DFT results

At the HSE06 level, a Vac_Pt^× center in MgPt2W [P4/mmm] (relative to the pure elements, supercell of 32 atoms) (remark: doubtful: it includes the strain energy of another functional's geometry) shows an energy of formation of 3.11 eV.
According to SCAN+rVV10, a Vac_Te^× center (next to 1 Cu and 2 Pt) in CuPtTe4 [P2/m] (relative to the pure elements, supercell of 48 atoms) (remark: doubtful: it includes the strain energy of another functional's geometry) has an energy of formation of 1.42 eV.
According to revTPSS, a Vac_Al^× center in AlCTa2 MAX phase [P63/mmc] (relative to the pure elements, supercell of 32 atoms) (remark: doubtful: it includes the strain energy of another functional's geometry) has an energy of formation of 3.48 eV.
According to SevenNet-0 (machine-learned potential), a neutral Sc-on-In antisite in YSc3In2N6 [P2/m] (24-atom cell, from the pure elements) has an energy of formation of -4.37 eV.
According to PBEsol, a Vac_Ga^× center in GaPdU [P31m] (relative to the pure elements, supercell of 27 atoms) has an energy of formation of 2.22 eV.
At the vdW-DF3-opt2 level, a Cu_i^× center in ordered Hf0.5Zr0.5CuSn2 [P4mm] (relative to the pure elements, supercell of 32 atoms) (remark: doubtful: it includes the strain energy of another functional's geometry) shows an energy of formation of 1.01 eV.
At the r2SCAN level, a neutral Mo vacancy (next to 1 Al, 10 Mo and 3 Ti) in TiMo6Al [C2/m] (24-atom cell, from the pure elements) shows an energy of formation of 3.62 eV.
At the TM level, an O_i^× center in AlGa2In3Sb6 [P2] (relative to the pure elements, supercell of 24 atoms) (remark: doubtful: it includes the strain energy of another functional's geometry) shows an energy of formation of -2.33 eV.
According to PBEsol, a Vac_Ni^× center (next to 4 Fe and 8 Pt) in Fe2Ni3Pt4 [C2/m] (relative to the pure elements, supercell of 36 atoms) has an energy of formation of 1.29 eV.
According to r2SCAN, an Al_Ga^× center (site 4 of 5) in Al2Ga5P4Sb3 [Cm] (relative to the pure elements, supercell of 42 atoms) has an energy of formation of -0.10 eV.
At the LDA level, a H_i^× center in AgCu4Zn8 [C2/m] (relative to the pure elements, supercell of 26 atoms) (remark: doubtful: it includes the strain energy of another functional's geometry) shows an energy of formation of 0.37 eV.
At the PBEsol level, a Vac_Au^× center in Au2Co3Ta2 [R-3m] (relative to the pure elements, supercell of 28 atoms) shows an energy of formation of 1.97 eV.
At the PET-MAD-S 1.6 (machine-learned potential) level, a neutral Ta vacancy (next to 5 Al, 7 Cu, 3 Ta and 1 W) in Ta3WCu4Al4 [Cm] (36-atom cell, from the pure elements) shows an energy of formation of 3.57 eV.
According to HSE06, a Vac_Y^× center (site 2 of 3) in I10RuY6 [P-1] (relative to the pure elements, supercell of 34 atoms) has an energy of formation of 2.11 eV.
At the HSE06 level, a Vac_Br^× center in Br3KSr [R-3] (relative to the pure elements, supercell of 30 atoms) shows an energy of formation of 4.32 eV.
According to PBEsol, a neutral W-on-Rh antisite (next to 10 Rh and 2 W) in WRh5 [P-62m] (36-atom cell, Rh-rich) has an energy of formation of 0.78 eV.